Calculated properties

r²SCAN run on Ir3Ti4(105) (No. 139) finished: surface energy = 2.0 J/m²
r²SCAN run on Ag3ZnIn (P21/m), (100) surface finished: surface energy = 0.8 J/m²
r²SCAN run on Hf3InO(102) (No. 63) finished: surface energy = 1.6 J/m²
r²SCAN run on TaV2N3 (C2/m), (40-1) surface finished: surface energy = 1.6 J/m²
r²SCAN run on Al3RhZr2(01-12) (No. 166) finished: surface energy = 2.0 J/m²
r²SCAN run on ErGeIr(201) (No. 62) (remark: perhaps lowered by a distortion) finished: surface energy = 1.4 J/m²
r²SCAN run on B2O6Sr3(01-15) (No. 167) finished: surface energy = 0.8 J/m²
r²SCAN run on Ir2O7Tl2 pyrochlore(110) finished: surface energy = 1.4 J/m²